Computed values

Formula, Symmetry, Case, Functional, Remark, Result
gas-phase reaction Ta(NtBu)(NEt2)3 + SiH4 → Ta(NtBu)H(NEt2)2 + SiH3(NEt2), -, -, ωB97M(2)//ωB97M-V, not checked against measurements; the saddle lies below the separated products, "enthalpy of activation at 298 K (one step, relative to separated reactants) 53.9 kJ/mol"
Cu in place of one Mo atom 5.2 Å below the Mo(111) surface, -, -, r2SCAN+rVV10 on rescaled rev-vdW-DF2 geometries, "the same calculation in rev-vdW-DF2 missed its lab check on pure metals; run without spin, though it may be magnetic", "ΔE_sub (Cu from Cu(s), Mo to Mo(s)) 1.48 eV"
Ti-site-substituted SrTiO₃ in the perovskite structure (1 Zr per 4 f.u.), -, "(001) film clamped to the lattice of SrRuO3, space group P4, pseudocubic axes a ≤ b", PBEsol on r2SCAN+rVV10 geometries, not checked against measurements; functionals give different space groups; for one orientation of the dopants, ⟨Z*_aa⟩ of Sr 2.49 e; average Born dynamical charge of Sr along b 2.49 e; site-averaged BEC of Sr along c 2.64 e; ⟨Z*_aa⟩ of Zr 6.49 e; average Born dynamical charge of Zr along b 6.49 e; site-averaged BEC of Zr along c 6.50 e
amorphous In-Ga oxide (In:Ga = 1:1), -, "O atom (bonded to 2 In and 2 Ga; to 1 In and 2 Ga without the defect; 3.30 Å from the defect) at an O vacancy (charge 0; the missing O was bonded to 2 In and 1 Ga; nearest metals In at 1.8 Å, In at 2.3 Å, Ga at 3.0 Å, Ga at 3.1 Å and Ga at 3.3 Å)", LAK on r2SCAN geometries, "such values missed their lab check; a learned potential made the glass; the sign means little, as η is near 1", ¹⁷O quadrupolar coupling constant C_Q 1.23 MHz
NiSbS, P213, r2SCAN structure, DFT (r2SCAN), -, "specific Sharvin conductance, (001) plane 0.271 ×10¹⁵ S/m²; specific Sharvin conductance, (110) plane 0.257 ×10¹⁵ S/m²; specific Sharvin conductance, (111) plane 0.257 ×10¹⁵ S/m²"
Co solute at the (101̄1)[12̄10] STGB in hcp Ru, -, "substituting for Ru, 2.53 solute atoms per nm²", DFT (r2SCAN), the functionals differ on the solute's moment, "m_Co, magnetic moment of the Co solute 1.43 Bohr magnetons"
gaseous MoSF3, -, name: trifluorosulfidomolybdenum, B2GP-PLYP-D3(BJ)//ωB97X-D3(BJ), not checked against measurements, vertical ionization potential 8.46 eV; adiabatic ionisation potential (AIP) 8.23 eV; vertical EA 1.84 eV; electron affinity (adiabatic) 2.46 eV
gaseous In(iPr)2⁻, -, "singlet, anion of: diisopropylindium", ωB97X-D3(BJ), -, net Hirshfeld charge on the In atom -0.09 e; Hirshfeld charge on each isopropyl ligand -0.46 e
"the aqueous cleavage of the Si-O bond of Si(OH)-O at a corner of the cube Si8O12, whose other corners bear H (a cluster model of SiO2) by water", -, "3 further explicit waters, in pure water, associative path", ωB97M-V/SMD//B3LYP-D4, this method missed its lab check, gas-phase electronic term ΔE‡_gas of the Gibbs energy of activation at 25 °C 69.2 kJ/mol; implicit solvation contribution to the free energy barrier at 25 °C -23.5 kJ/mol; zero-point correction to the Gibbs free energy barrier at 25 °C 1.4 kJ/mol; thermal correction to ΔH‡ at 25 °C (ZPE not included) -3.3 kJ/mol; entropic barrier −TΔS‡ at 25 °C 54.1 kJ/mol
amorphous HfO2 with 6.7 OH per nm², -, "reaction [C4H10O3Si]H* + HfCp(NMe2)3 → [C4H10O3Si]Hf(C5H5)(NMe2)2* + HNMe2 (HfCp(NMe2)3 = (cyclopentadienyl)tris(dimethylamido)hafnium) at a full inhibitor layer of butyltrihydroxysilane (bound by Si(nBu)(OH)3 + OH* → SiC4H11O3* + H2O; 4.2 per nm²), 1.19 nm² cell, gas at 10 Pa", transition-state theory on r2SCAN+rVV10, "not checked against measurements; from a constrained structure, not a true saddle; one patch of a glass that a learned potential made; the reference layer relaxed to a lower form; with estimated vibrations", "Arrhenius parameter E_a for the rate constant from the adsorbed state at 250 °C 0.48 eV; base-10 logarithm of the Arrhenius A factor for reaction from the adsorbed precursor state in s⁻¹ at 250 °C 8.1; log10 of the surface reaction rate constant relative to the adsorbed state, k in s⁻¹, T = 250 °C 3.4; log10 γ (γ = reaction probability per collision) at 250 °C -9.1"
a free-standing (001) film of 8 cation layers cut from antipolar orthorhombic (Pbca) ZrO2, -, "indexed on a 10.1 × 5.3 × 5.1 Å cell, bare", one-shot HSE06 on r2SCAN+rVV10 orbitals and geometries, not checked against measurements; the k-mesh can miss a band edge, "χ (bulk CBM, two-surface average) 2.39 eV"
gas-phase ligand exchange between SnCl₄ and BH₃ to form SnHCl₃ and BH₂Cl, -, -, ωB97X-D3(BJ), -, interatomic distance R(Sn-H) of the newly created bond in the first product 1.69 angstrom; MBO(Sn–H) for the new bond in the first product 0.91; partial atomic charge (Hirshfeld) on Sn in product 1 0.55 e
the gas-phase ion-pair formation e⁻ + CH2FCHF2 → CHF2CH2⁺ (rearranged) + F⁻ + e⁻, -, "parent molecule: 1,1,2-trifluoroethane", ωB97M-V//ωB97X-D3(BJ), not checked against measurements, 0 K thermochemical limit for the reaction 8.88 eV
beta-silicon nitride, -, "phosphorus-for-silicon substitution paired with a nitrogen vacancy defect (P_Si–Vac_N), charge -1, spin 1/2, on the N site with 3 Si at a mean 1.74 Å, about C1 symmetry, nucleus: Si with 3 N at 1.80 to 1.81 Å, 2.69 Å from the atom with the most spin", r2SCAN on HSE06 geometries, this charge is never the stable one, local spin population from Voronoi analysis 0.200 electrons
the aqueous oxidation of the Si-Si bond of SiH2(OH)-Si(GeH3)3 (a cluster model of SiGe) by HO2⁻, -, "3 further explicit waters, etchant at 1 mol/L, multistep oxidation", ωB97M-V/SMD//B3LYP-D4, this method missed its lab check, "Gibbs free energy of the reactant complex relative to the separated reactants at 25 °C -10.4 kJ/mol; ΔG‡(TS1) vs. separated reactants (Si–O formation, 25 °C) 18.0 kJ/mol; Gibbs free energy of the intermediate (adduct) relative to the separated reactants at 25 °C -6.3 kJ/mol; Gibbs free energy of TS2 (Si–O formation, Si–Si and O–O cleavage, H transfer) relative to the separated reactants at 25 °C 9.6 kJ/mol; Gibbs energy ΔG of the post-reactive complex relative to the reactants at infinite separation (25 °C) -516.2 kJ/mol"
borophosphosilicate glass (BPSG) with 3 B and 2 P atoms per 14 Si atoms (Si₂₈B₆P₄O₇₅ cell), -, one CO2 molecule, transition-state theory on r2SCAN on r2SCAN+rVV10 geometries, not checked against measurements; the glass is a bond-switching model; may hold only below about 10^4 Pa; uncertain by an order of magnitude or more; a real film may be far more permeable, "log₁₀[P/(mol m⁻¹ s⁻¹ Pa⁻¹)] for the dilute gas at 25 °C, 5-cell median -35.9"
H abstraction from adsorbed cyclo[C(CHCH₂)CHCHCHCH] giving adsorbed cyclo[C(CCH₂)CHCHCHCH] and adsorbed H on Ru/Si-terminated CsCl-type RuSi(110), -, -, RPBE//rev-vdW-DF2, "the barrier may be too low, as DFT didn't follow the whole path", activation energy (E_a) relative to the adsorbed reactant state 1.46 eV
polar orthorhombic (Pca21) ZrO2 with Mg on 3.12% of the cation sites and compensating vacancies on 1.56% of the O sites, -, "stress-free, one quasi-random Zr31MgO63 cell, single domain, axis 1 the long one and 3 along the polarization as counted from fluorite", r2SCAN+rVV10, not checked against measurements, elastic stiffness constant C11 357 GPa; elastic stiffness constant C22 375 GPa; elastic stiffness constant C33 374 GPa; elastic stiffness constant C23 124 GPa; elastic stiffness constant C13 107 GPa; elastic stiffness constant C12 139 GPa
the gas-phase reaction NbH5 + NH3 → NbH4(NH2) + H2, -, -, ωB97M(2)//ωB97M-V, not checked against measurements; the reactants first form a complex; the barrier from the reactants' complex may be much higher, "enthalpy of activation at 298 K (one step, relative to separated reactants) -50.8 kJ/mol"
O vacancy with added NH near the interface of amorphous Al₂O₃ on amorphous InGaZnO₄, -, 0.7 Å into the amorphous InGaZnO4 from interface 2, HISS, one site in one model; shallow levels aren't counted; the passivant doesn't stay bonded at the defect; includes a wider rearrangement of the stack, equilibrium trap charge state with E_F at E_v of a-InGaZnO₄ 4 e; stable charge state at the CBM of amorphous InGaZnO₄ 0.00 e
Rh, Fm-3m, "open step along [11-2] on the (111) surface, unreconstructed, one layer high, from the vicinal (243) surface with terraces 8.0 Å wide", LDA on rescaled PBEsol geometries, the same calculation in r2SCAN+rVV10 missed its lab check, formation energy per step-edge period 1143 meV; step energy per unit length 248.5 meV/Å
gaseous SnHPh, -, name: hydrido(phenyl)tin, ωB97M-V//ωB97X-D3(BJ), not checked against measurements, adiabatic ionisation potential (AIP) 7.85 eV
the reaction Ti(N(CH3)2)2(NH)* → Ti(HN(CH3)2)(N(CH3)2)N* on N/Ti-terminated TiN(100), -, -, harmonic transition-state theory on r2SCAN+rVV10//rev-vdW-DF2, the same calculation in rev-vdW-DF2 missed its lab check on barriers, log10 of the forward rate constant in s⁻¹ at 200 °C -6.4; log10 of the forward rate constant in s⁻¹ at 300 °C -3.0; log10 of the forward rate constant in s⁻¹ at 400 °C -0.6; log10 k_r (s⁻¹) for the reverse reaction at 300 °C 7.1
glassy phosphosilicate network of composition Si₃₂P₄O₇₄ with 0.125 P atoms per Si, -, "reaction P-O + H2O → P-OH + H-O of one molecule with one P-O bond, at one 1.57 Å bond picked as typical, with the attacked P bonded to 4 O, and the leaving O to 1 P and 1 Si at an angle of 132° to the bond", transition-state theory on r2SCAN+rVV10, not checked against measurements; the glass is a bond-switching model; the highest of 2 saddles; the H passes by way of another atom; a higher saddle may lie on the way; no tunnelling or back reaction, "lg A at 25 °C (prefactor A in s⁻¹, incl. ZPVE contribution) 13.2; log10 of the rate constant in s⁻¹ from the pre-reaction complex at 400 °C -3.8; base-10 logarithm of the per-bond reaction rate in s⁻¹ under equilibrium with the gas phase (p = 1 bar, T = 400 °C) -6.4; lg A at 400 °C (prefactor A in s⁻¹, incl. ZPVE contribution) 12.3; log10 of the rate constant in s⁻¹ from the pre-reaction complex at 900 °C 2.7; base-10 logarithm of the per-bond reaction rate in s⁻¹ under equilibrium with the gas phase (p = 1 bar, T = 900 °C) -1.5"
amorphous TiO₂ with 4.1 OH per 100 Å² of surface, -, "reaction C3H9Si* + H2O → C3H10OSi + H* at a full inhibitor layer of (dimethylamino)trimethylsilane (bound by SiMe3(NMe2) + H* → SiC3H9* + C2H7N; 3.4 per nm²), 1.46 nm² cell", r2SCAN+rVV10, one patch of a glass that a learned potential made, final-state (FS) bond length of the new H–O bond 0.97 angstrom
the reaction CHC* → C2* + H* on Ir(111), -, -, r2SCAN+rVV10//rev-vdW-DF2, not checked against measurements, reaction energy with each species adsorbed separately 0.64 eV
isolated neutral Mg–Sr diatomic system, -, "lowest electronic state found, spin-unrestricted", scalar-relativistic LDA, unlike r2SCAN's, number of unpaired electrons (n_α − n_β) at r = 0.7 Å 2; number of unpaired electrons (n_α − n_β) at r = 0.8 Å 2; number of unpaired electrons (n_α − n_β) at r = 0.9 Å 2; number of unpaired electrons (n_α − n_β) at r = 1 Å 2; number of unpaired electrons (n_α − n_β) at r = 2.6 Å 0.00; number of unpaired electrons (n_α − n_β) at r = 2.8 Å 0.00
"silicon nitride wet-etch step in which water, aided by H₃PO₄, cleaves the Si-N bond of the model cluster Si(NHSiH₃)₃-NH₂ in aqueous solution", -, "3 further explicit waters, etchant at 1 mol/L, associative path", ωB97M-V/SMD//B3LYP-D4, this method missed its lab check, "Gibbs energy ΔG at 25 °C of the third intermediate (an adduct) referenced to infinitely separated reactants -0.3 kJ/mol; relative Gibbs energy of TS4 (2 H transfers, 25 °C, separated reactants taken as zero) 5.6 kJ/mol; G_rel of the 4th intermediate (adduct, 25 °C, separated reactants as reference) -2.7 kJ/mol; relative Gibbs energy of transition state 5 (Si–O scission, 25 °C, separated reactants = 0) 26.5 kJ/mol; relative free energy ΔG of the adduct IM5 at 25 °C (separated reactants taken as zero) -14.9 kJ/mol; TS6 Gibbs energy vs. free reactants (Si-N bond rupture, 25 °C) -1.9 kJ/mol"
amorphous InGaZnO₄ (a-InGaZnO₄), -, "In atom (neighbours O at 2.05, 2.07, 2.14, 2.15 and 2.27 Å; nearest metal Ga at 3.04 Å; 5.32 Å from the defect) at an O vacancy (charge +1; the missing O was bonded to 2 In and 1 Ga; nearest metals In at 1.9 Å, In at 2.0 Å, Ga at 2.6 Å, Ga at 2.7 Å and In at 3.5 Å)", LAK on r2SCAN geometries, not checked against measurements; a learned potential made the glass; the isotropic part lacks core polarization, isotropic hyperfine constant A_iso of ¹¹⁵In 93.0 MHz; ¹¹⁵In hyperfine interaction along the principal axis of weakest coupling 89.0 MHz; ¹¹⁵In hyperfine interaction along the principal axis of second-strongest coupling 89.0 MHz; principal value of A(¹¹⁵In) with the largest magnitude 101 MHz
perovskite compound SrSnO₃, -, "(001) film at +2% biaxial strain, space group Pnma, pseudocubic axes a ≤ b, single domain at 0 K and fixed strain", DFT (LDA), not checked against measurements, minimum principal static relative permittivity 16.0; intermediate principal static dielectric constant 16.2; largest principal zero-frequency dielectric constant 19.2
"surface-fluorinated β-Ga₂O₃(010), 11.6 F nm⁻²", -, "ligand transfer F* + Al(CH3)3 → CH3* + AlF(CH3)2, which hands CH3 to a top Ga atom (originally bonded to 3 F and 2 O; already with 2 CH3 in place of as many F; already 2.8 Å from its original site), 1.37 nm² cell", r2SCAN+rVV10, "this method missed its lab check on barriers; a barrierless path may exist; a higher saddle may lie on the way; a lower path may exist; a surface atom is also pulled from its site; other bonds change too; the surface is metastable, as it has a lower form", largest cumulative energy rise from any state to a later one on the reaction and desorption pathway 1.41 eV
gas-phase reaction [Cu(NEtMe)]2 → 2 Cu(NEtMe), -, -, ωB97M(2)//PBE0-D3(BJ), not checked against measurements, Δ_dissH(298 K) 276.2 kJ/mol